Computed values

| Formula | Symmetry | Case | Method | κL ∥ a (within one 100 nm grain) [W/(m·K)] | Intragrain lattice thermal conductivity along b for a grain size of 100 nm [W/(m·K)] | Intragrain lattice thermal conductivity along c for a grain size of 100 nm [W/(m·K)] |
|---|---|---|---|---|---|---|
| monoclinic CuF2 | P21/c | at 300 K | DFT (r2SCAN) | 4.3 | 5.1 | 8.8 |
| BaY₂Se₄ | Pnma | temperature: 300 K | r2SCAN+rVV10 | 1.4 | 3.1 | 1.4 |